Simulation summary

r2SCAN on HSE06 geometries gives the complex formed by a Ba atom occupying a Hf lattice site and a Ba atom occupying a Hf lattice site in monoclinic HfO2 (No. 14) (charge -1, spin 1/2, about C1 symmetry, nucleus: Ba with 10 O at 2.32 to 3.31 Å, part of the defect, 2.45 Å from the atom with the most spin) (remark: this charge is never the stable one) an e²qQ/h of ¹³⁷Ba of -114 MHz and a Voronoi spin population of the atom of 0.023 electrons.